DFT results

millerite (nickel sulphide) by r2SCAN0 -> spin magnetic moment μS on the nickel atom 1.35 μ_B; vs experimental value: NiS (NiAs type, P63/mmc): ordered moment 1.7 μB (for Ni, low-temperature phase, approximate)